InLaY$_{2}$(100) surface in I$\bar{4}$m2, slab thickness = 9.5 Å / r2SCAN / work function 3.06 eV
V2SnO6 in P-31m, (11-20) surface, 9.7 Å film / LDA / work function 5.68 eV
Ca2MgAu in P4/mmm, (110) surface, 5.1 Å film / r2SCAN / work function 2.68 eV
ytterbium nickel borocarbide (YbNi$_{2}$B$_{2}$C) in I4/mmm, (100) facet, slab thickness = 6.9 Å / LDA / work function 4.29 eV
Cl$_{2}$GeY$_{2}$, sulfur substitutional on chlorine in a sheet, 1 out of 14 / PBEsol (remark: doubtful) / work function 4.29 eV
MoSe$_{2}$Te$_{2}$V in Pm, isolated sheet, 2-layer stack / rVV10 (remark: doubtful) / work function 5.25 eV
InN$_{3}$Sc$_{2}$(010) surface in C2/c, slab thickness = 4.8 Å / PBEsol / work function 4.30 eV
FeGaV(110) surface in I4mm, slab thickness = 6.0 Å / PBEsol / work function 4.75 eV
Co$_{2}$Ni$_{2}$Pt(110) surface in I4/mmm, slab thickness = 3.6 Å / HSE03 (remark: doubtful: the cells may be in different spin or electronic states, so their differences needn't come from the stated change) / work function 4.73 eV
Cr$_{2}$LaP$_{2}$(101) surface in I4/mmm, slab thickness = 10.7 Å / HSE03 (remark: doubtful) / work function 4.23 eV
K$_{2}$Ni$_{3}$Se$_{4}$(010) surface in Fddd, slab thickness = 10.4 Å / HISS / work function 4.40 eV
Zr2SeTe3, Nb substituting for Zr (next to 6 Te) in a sheet, 1 in 12 / r2SCAN / work function 4.94 eV